RPBE predicts that lanthanum diffusion along the Σ5 (210)[001] symmetric tilt grain boundary in fcc rhodium (remark: the same calculation in r2SCAN missed its lab check; may depend on the cell's width) has a migration barrier of the La interstitial or interstitialcy (along [001]) of 1.78 eV and a migration barrier of the La interstitial or interstitialcy (along [1-20]) of 1.78 eV.